Computed values

According to r²SCAN, a neutral vacant silicon site (Va_Si) in hexagonal CSiTiV (#187) (silicon-rich environment) has a formation energy E_f of 1.42 eV.
At the r²SCAN level, a neutral vacant vanadium site (Va_V) in cubic AlIrV6 (#200) (vanadium-rich environment) shows a formation energy E_f of 3.07 eV.
At the GGA-PBEsol level, a neutral vacant platinum site (Va_Pt) in NiAs-type PtSn (#194) (platinum-rich environment) shows a formation energy E_f of 1.39 eV.
According to HSE06, a neutral vacant oxygen site (Va_O) in monoclinic La2MgO6Ti (#14) (oxygen-rich environment) has a formation energy E_f of 6.26 eV.
At the r²SCAN level, a neutral vacant antimony site (Va_Sb) in tetragonal LaRh2Sb2 (#129) (antimony-rich environment) shows a formation energy E_f of 1.83 eV.
At the r²SCAN level, a neutral N vacancy in Ta4Ni2N (Fd-3m) (N-rich) shows a formation energy E_f of 4.36 eV.
According to r²SCAN+rVV10, a neutral vacant silicon site (Va_Si) in monoclinic Cs2S3Si (#12) (silicon-rich environment) has a formation energy E_f of 3.72 eV.
According to r²SCAN, a neutral vacant vanadium site (Va_V) in tetragonal LaO10Sr3V3 (#123) (vanadium-rich environment) has a formation energy E_f of 3.54 eV.